First-principles data

compound	space group	case	method	result
Nb2PdSi2	Immm	+0.75% uniaxial strain along [100]	DFT-HSE06	lowest optical phonon frequency at Γ (imaginary shown as negative) 107.1 cm⁻¹
CaTa2O6	P-31m	-	DFT (LDA)	directionally averaged hole effective mass (harmonic mean) 2.043 m_e; G$_{Hill}$ 57.54 GPa; aggregate Young's modulus Y (VRH) 149.4 GPa; stiffness matrix element C11 293.3 GPa; stiffness matrix element C12 151.3 GPa
CrB-type scandium monosilicide	Cmcm, no. 63	at 5 gigapascals	DFT-PBEsol	lowest optical phonon frequency at Γ (imaginary shown as negative) 196.5 cm⁻¹
RhIr3	Cmmm	-	r2SCAN+SOC	computed band-gap energy 0.00 eV